* Ge(100)(2×1) with 0.5 ML OH and 0.5 ML H paired on each dimer, with OH confined to one side of the row, C atom (in C8H24N4Ta; bonded to 3 H and N; one of 8 alike) of the adsorbed product of the step O-H* + Ta(NMe2)5 → O-Ta(NMe2)4* + HNMe2, areal coverage of 0.78 per square nanometer: HSE06 ΔSCF on r2SCAN+rVV10 geometries (remark: its lab check passed, but had no case like this; the product may have lower forms) core-level C 1s binding energy (from the vacuum level of the adsorbate-free surface, calibrated to one measured line) 290.23 eV
* amorphous Al$_{2}$O$_{3}$ surface with OH at an areal density of 7.2 nm⁻², C atom (in a molecule with no bond to the surface; bonded to 3 H and Pt; one of 3 alike) of intact adsorbed Pt(MeCp)Me3, areal coverage of 0.90 per square nanometer: r2SCAN ΔSCF on r2SCAN+rVV10 geometries (remark: its lab check passed, but had no case like this; one small patch, and a learned potential made the glass; the surface is metastable, as it has a lower form) core-level C 1s binding energy (from the vacuum level of the adsorbate-free surface, calibrated to one measured line) 288.73 eV
* hydroxylated m-ZrO$_{2}$(-111) slab with 4.5 bridge-bonded OH per nm² of surface, C atom (in C16H41HfN4; bonded to 2 H, N and C; one of 8 alike) of reacted Hf(NEt2)4 (turned into C16H41HfN4 (with H from the slab, on O)), areal coverage of 0.56 per square nanometer: HSE06 ΔSCF on r2SCAN+rVV10 geometries (remark: its lab check passed, but had no case like this; other products may be lower) core-level C 1s binding energy (from the vacuum level of the adsorbate-free surface, calibrated to one measured line) 290.32 eV
* (2×1)-reconstructed Si(100) surface with each dimer atom capped by one H, C atom (in C7H9Mn; bonded to H, 2 C and Mn; one of 4 alike) of the adsorbed product of the step Si-H* + Mn(EtCp)2 → Si-Mn(EtCp)* + EtCpH, areal coverage of 0.85 per square nanometer: HSE06 ΔSCF on r2SCAN+rVV10 geometries (remark: its lab check passed, but had no case like this; the product may have lower forms) core-level C 1s binding energy (from the vacuum level of the adsorbate-free surface, calibrated to one measured line) 289.49 eV
* bare Cu$_{2}$O (111) substrate, C atom (bonded to O and Mo, and to O and 2 Cu of the surface) of intact adsorbed Mo(CO)6, areal coverage of 0.81 per square nanometer: r2SCAN ΔSCF on r2SCAN+rVV10 geometries (remark: its lab check passed, but had no case like this; another termination may be more stable; the surface is metastable, as it has a lower form; partly dissociated, with a bond stretched by over 18%; includes a rearrangement of the slab; a bond of the surface opens; less sure, as electrons probably drifted into a level that the hole pulls down) core-level C 1s binding energy (from the vacuum level of the adsorbate-free surface, calibrated to one measured line) 292.24 eV
* HfO$_{2}$(-111) (monoclinic, hydroxylated, 2.3 terminal OH nm⁻² + 2.3 bridging OH nm⁻²), C atom (bonded to 3 H and Si; C-Si 1.85 Å) of intact adsorbed SiMe2Cl2, areal coverage of 0.76 per square nanometer: r2SCAN ΔSCF on r2SCAN+rVV10 geometries (remark: its lab check passed, but had no case like this; partly dissociated, with a bond stretched by over 18%; at best metastable, as a reacted form is lower) core-level C 1s binding energy (from the vacuum level of the adsorbate-free surface, calibrated to one measured line) 289.29 eV
* pristine NiSi(010) in the Pnma setting with b as the smallest lattice parameter, C atom (bonded to 3 H and C; one of 8 alike) of intact adsorbed Ti(OiPr)4, areal coverage of 0.44 per square nanometer: RPBE ΔSCF on r2SCAN+rVV10 geometries (remark: its lab check passed, but had no case like this; the thin slab distorts; the surface is metastable, as it has a lower form; partly dissociated, with a bond stretched by over 18%) core-level C 1s binding energy (from the Fermi level, calibrated to one measured line) 285.33 eV
* bare Si0.5Ge0.5(100), with buckled dimers (p(2×2)), C atom (bonded to 2 H and 2 C; one of 2 alike) of intact adsorbed Ru(EtCp)2, coverage 0.82 per nm²: PBEsol ΔSCF on r2SCAN+rVV10 geometries (remark: its lab check passed, but had no case like this; one random arrangement of the alloy; partly dissociated, with a bond stretched by over 18%) core-level C 1s binding energy (from the vacuum level of the adsorbate-free surface, calibrated to one measured line) 289.99 eV
* fluorinated anatase TiO$_{2}$(101) surface holding 5.2 bridging and 5.2 terminal F per nm², C atom (bonded to 3 H and C; C-C 1.49 Å) of intact adsorbed acetylacetone (enol), areal coverage of 0.86 per square nanometer: HSE06 ΔSCF on r2SCAN+rVV10 geometries (remark: its lab check passed, but had no case like this; a bond of the surface opens) core-level C 1s binding energy (from the vacuum level of the adsorbate-free surface, calibrated to one measured line) 291.71 eV
* uncovered (110) face of tantalum, C atom (in C2H5Ga; bonded to 2 H, C and Ga) of reacted GaEt3 (split into C2H5Ga (on Ta), C2H5 (on Ta), C2H4 (on Ta) and H (on Ta)), areal coverage of 0.81 per square nanometer: PBEsol ΔSCF on r2SCAN+rVV10 geometries (remark: its lab check passed, but had no case like this; other products may be lower; a charge-transfer final state, so the main line may lie higher) core-level C 1s binding energy (from the Fermi level, calibrated to one measured line) 283.98 eV
* uncovered (100) face of copper, C atom (in CH3; bonded to 3 H, and to 2 Cu of the surface) of the adsorbed product of the step AlMe3 → AlMe2* + Me*, areal coverage of 0.99 per square nanometer: r2SCAN ΔSCF on r2SCAN+rVV10 geometries (remark: its lab check passed, but had no case like this; the product may have lower forms) core-level C 1s binding energy (from the Fermi level, calibrated to one measured line) 283.30 eV
* a-SiO$_{2}$ terminated by OSi(CH3)3 (2.1 nm⁻²) and OH (2.1 nm⁻²), C atom (in C4H13HfO4; bonded to 3 H and O; C-O 1.44 Å) of reacted Hf(OMe)4 (turned into C4H13HfO4 (with H from the slab, on O)), areal coverage of 0.69 per square nanometer: HSE06 ΔSCF on r2SCAN+rVV10 geometries (remark: its lab check passed, but had no case like this; one small patch, and a learned potential made the glass; the surface is metastable, as it has a lower form; other products may be lower) core-level C 1s binding energy (from the vacuum level of the adsorbate-free surface, calibrated to one measured line) 291.59 eV
* β-Si$_{3}$N$_{4}$(0001) surface with 6.0 NH$_{2}$ and 6.0 NH groups per nm², C atom (in a molecule with no bond to the surface; bonded to 3 C and Hf; one of 2 alike) of intact adsorbed Hf(MeCp)2Me(OMe), areal coverage of 0.67 per square nanometer: HSE06 ΔSCF on r2SCAN+rVV10 geometries (remark: its lab check passed, but had no case like this) core-level C 1s binding energy (from the vacuum level of the adsorbate-free surface, calibrated to one measured line) 289.05 eV
* bare W(110), C atom (bonded to 2 F and C, and to W of the surface; one of 2 alike) of intact adsorbed hexafluorobutadiene, coverage 0.88 per nm²: r2SCAN ΔSCF on r2SCAN+rVV10 geometries (remark: its lab check passed, but had no case like this; at best metastable, as a reacted form is lower) core-level C 1s binding energy (from the Fermi level, calibrated to one measured line) 287.43 eV
* uncovered (0001) face of cobalt, C atom (bonded to N and 2 C, and to Co of the surface) of intact adsorbed benzotriazole, areal coverage of 1.19 per square nanometer: RPBE ΔSCF on r2SCAN+rVV10 geometries (remark: its lab check passed, but had no case like this) core-level C 1s binding energy (from the Fermi level, calibrated to one measured line) 285.37 eV
* (110) surface of molybdenum with a 2×1 superstructure of oxygen in threefold hollows at half-monolayer coverage, C atom (in C9H21O3Ti; bonded to H, O and 2 C; one of 3 alike) of reacted Ti(OiPr)4 (split into C9H21O3Ti (on Mo and O) and C3H7O (on Mo)), areal coverage of 0.55 per square nanometer: RPBE ΔSCF on r2SCAN+rVV10 geometries (remark: its lab check passed, but had no case like this; other products may be lower) core-level C 1s binding energy (from the Fermi level, calibrated to one measured line) 286.05 eV
* AlN(0001) with a 3:4 ratio of adsorbed F to top-layer Al, C atom (bonded to 3 H and Ga, and to Al of the surface; C-Ga 2.10 Å, C-surface Al 2.08 Å) of intact adsorbed GaMe3, areal coverage of 1.00 per square nanometer: PBEsol ΔSCF on r2SCAN+rVV10 geometries (remark: its lab check passed, but had no case like this; the slab has an unscreened polarization field; the slab's own field lowers the top's lines by roughly 0.55 eV against the substrate's; at best metastable, as a reacted form is lower; a bond of the surface opens) core-level C 1s binding energy (from the vacuum level of the adsorbate-free surface, calibrated to one measured line) 289.87 eV
* O(2×2)/Ru(0001) surface with hcp-site O at 1/4 ML coverage, C atom (bonded to 2 H and 2 C) of intact adsorbed CpH, areal coverage of 0.99 per square nanometer: r2SCAN ΔSCF on r2SCAN+rVV10 geometries (remark: its lab check passed, but had no case like this; a bond of the surface opens) core-level C 1s binding energy (from the Fermi level, calibrated to one measured line) 284.27 eV
* Ir(111) slab with a p(2×2) array of O adatoms in threefold fcc positions (¼ monolayer), C atom (in C3CoNO4; bonded to O and Co, and to Ir of the surface) of reacted Co(CO)3(NO) (split into C2CoNO3 (on Ir) and CO (on Ir and O)), areal coverage of 0.98 per square nanometer: PBEsol ΔSCF on r2SCAN+rVV10 geometries (remark: its lab check passed, but had no case like this; other products may be lower) core-level C 1s binding energy (from the Fermi level, calibrated to one measured line) 285.74 eV
* amorphous InGaZnO$_{4}$ surface with OH at an areal density of 6.9 nm⁻², C atom (bonded to 3 H and N; C-N 1.48 Å; one of 2 alike) of intact adsorbed Hf(NEtMe)4, areal coverage of 0.43 per square nanometer: HSE06 ΔSCF on r2SCAN+rVV10 geometries (remark: its lab check passed, but had no case like this; one small patch, and a learned potential made the glass; the surface is metastable, as it has a lower form; at best metastable, as a reacted form is lower) core-level C 1s binding energy (from the vacuum level of the adsorbate-free surface, calibrated to one measured line) 290.54 eV
* bare Al(111), C atom (in C5H5Ru; bonded to H, 2 C and Ru; one of 5 alike) of the adsorbed product of the step RuCp2 → Ru(C5H5)* + C5H5*, coverage 0.91 per nm²: RPBE ΔSCF on r2SCAN+rVV10 geometries (remark: its lab check passed, but had no case like this; the product may have lower forms) core-level C 1s binding energy (from the Fermi level, calibrated to one measured line) 284.66 eV
* pristine β-Ga$_{2}$O$_{3}$(010), C atom (bonded to 3 H and C) of intact adsorbed acetic acid, areal coverage of 0.73 per square nanometer: HSE06 ΔSCF on r2SCAN+rVV10 geometries (remark: its lab check passed, but had no case like this; the surface is metastable, as it has a lower form; at best metastable, as a reacted form is lower; a bond of the surface opens) core-level C 1s binding energy (from the vacuum level of the adsorbate-free surface, calibrated to one measured line) 290.25 eV
* GaN(10-10), with one NH2 on each top Ga and one H on each top N, C atom (in CO; bonded to O, and to N and Ga of the surface) of reacted CO (turned into CH2NO (with NH2 from the slab, on Ga)), coverage 1.01 per nm²: HSE06 ΔSCF on r2SCAN+rVV10 geometries (remark: its lab check passed, but had no case like this; other products may be lower; less sure, as electrons probably drifted into a level that the hole pulls down) core-level C 1s binding energy (from the vacuum level of the adsorbate-free surface, calibrated to one measured line) 291.26 eV
* bare TiN (100) substrate, C atom (in C2H5; bonded to 2 H and C, and to Ti of the surface) of the adsorbed product of the step GaEt3 → GaEt2* + Et*, areal coverage of 0.86 per square nanometer: PBEsol ΔSCF on r2SCAN+rVV10 geometries (remark: its lab check passed, but had no case like this; the product may have lower forms) core-level C 1s binding energy (from the Fermi level, calibrated to one measured line) 283.31 eV
* distorted, bare (100) slab of cubic TaN, C atom (bonded to H and 2 C, and to Ta of the surface) of intact adsorbed Pt(MeCp)Me3, areal coverage of 0.65 per square nanometer: RPBE ΔSCF on r2SCAN+rVV10 geometries (remark: its lab check passed, but had no case like this; the thin slab distorts; the surface is metastable, as it has a lower form; partly dissociated, with a bond stretched by over 18%; the slab is probably too thin, so it may be 0.4 eV off) core-level C 1s binding energy (from the Fermi level, calibrated to one measured line) 284.15 eV
* bare In$_{0.5}$Ga$_{0.5}$As (110) substrate, C atom (bonded to 2 C and N) of intact adsorbed aniline, areal coverage of 0.69 per square nanometer: r2SCAN ΔSCF on r2SCAN+rVV10 geometries (remark: its lab check passed, but had no case like this; the alloy is an ordered stand-in; less sure, as electrons probably drifted into a level that the hole pulls down) core-level C 1s binding energy (from the vacuum level of the adsorbate-free surface, calibrated to one measured line) 291.02 eV
* bare GaAs (110) substrate, C atom (bonded to 3 H and Si; one of 6 alike) of intact adsorbed SiMe3(NHSiMe3), areal coverage of 0.74 per square nanometer: HSE06 ΔSCF on r2SCAN+rVV10 geometries (remark: its lab check passed, but had no case like this) core-level C 1s binding energy (from the vacuum level of the adsorbate-free surface, calibrated to one measured line) 289.65 eV
* hydroxylated (0001) slab of hexagonal La$_{2}$O$_{3}$ (OH coverage: 10.0 nm⁻²), C atom (in C5H7O2; bonded to O and 2 C; one of 2 alike) of reacted acetylacetone (enol) (split into C5H7O2 (on La) and H (on O)), areal coverage of 0.83 per square nanometer: r2SCAN ΔSCF on r2SCAN+rVV10 geometries (remark: its lab check passed, but had no case like this; one of several forms of this termination; the surface is metastable, as it has a lower form; other products may be lower; a little less sure, as it converged slowly) core-level C 1s binding energy (from the vacuum level of the adsorbate-free surface, calibrated to one measured line) 290.90 eV
* fluorinated ZnO(10-10) (wurtzite) with F at 11.9 per nm², C atom (bonded to H, N and C; one of 2 alike) of intact adsorbed pyridine, areal coverage of 0.75 per square nanometer: PBEsol ΔSCF on r2SCAN+rVV10 geometries (remark: its lab check passed, but had no case like this; the surface is metastable, as it has a lower form; a bond of the surface opens) core-level C 1s binding energy (from the vacuum level of the adsorbate-free surface, calibrated to one measured line) 292.37 eV
* bare Pt(111), C atom (in CO; bonded to O, and to 3 Pt of the surface) of the adsorbed product of the step CCTBA → CO* + C11H10Co2O5* (CCTBA dissociates at its Co-C bond), coverage 0.94 per nm²: PBEsol ΔSCF on r2SCAN+rVV10 geometries (remark: its lab check passed, but had no case like this; the program warned about the relaxation's electronic state; the product may have lower forms) core-level C 1s binding energy (from the Fermi level, calibrated to one measured line) 285.87 eV
* hydroxylated bixbyite In2O3(111), with 3.4 bridging OH per nm², C atom (in C4H10Ga; bonded to 2 H, C and Ga; C-C 1.53 Å, C-Ga 1.97 Å) of the adsorbed product of the step O-H* + GaEt3 → O-GaEt2* + C2H6, coverage 0.56 per nm²: r2SCAN ΔSCF on r2SCAN+rVV10 geometries (remark: its lab check passed, but had no case like this; the product may have lower forms) core-level C 1s binding energy (from the vacuum level of the adsorbate-free surface, calibrated to one measured line) 287.75 eV
* bare MgO (100) substrate, C atom (in C4F5; bonded to 2 C and F; C-C 1.33 to 1.40 Å, C-F 1.44 Å) of reacted hexafluorobutadiene (split into C4F5 (on Mg and O) and F (on Mg)), areal coverage of 0.71 per square nanometer: HSE06 ΔSCF on r2SCAN+rVV10 geometries (remark: its lab check passed, but had no case like this; other products may be lower) core-level C 1s binding energy (from the vacuum level of the adsorbate-free surface, calibrated to one measured line) 292.02 eV